Within r2SCAN on r2SCAN+rVV10 geometries, a surface Al atom (bonded to 3 O; level with the surface's top heavy atom; one of 7 alike) of clean α-Al₂O₃(0001) slab is found to have a Bader atomic charge q(Al) in the electronic ground state of 2.45 e and a QTAIM charge of Al in the presence of the core hole, including the hole's charge of 2.88 e.